Within DFT (r2SCAN), interstitial O near the interface of amorphous HfO2 on amorphous In3GaZn2O8 (1.0 Å into the amorphous HfO2 from interface 1, bonded to 2 Hf + 1 O + 1 Zn at charge +2, bonded to 1 Hf + 1 In + 1 Zn at charge -2) (remark: one site in one model; one charge is only metastable; the glass itself may hold the carrier; includes a wider rearrangement of the stack; the defect moves or rebonds away from this site; not converged with the cell's size; the same calculation in HSE06 missed its lab check) is found to have an ε(+2/+1) − E_VBM, a-In3GaZn2O8 of -0.67 eV. Within HSE06//r2SCAN+rVV10, hexagonal La2O3(0001), originally bare, with an adsorbed HBr density of 5.8 nm⁻² (surface area of 1.20 nm² per cell) (remark: a rebuilt layer, which a real surface needn't reach) is found to have a vacuum level shift relative to the unmodified surface, referenced to the electrostatic potential deep in the slab of 1.61 eV.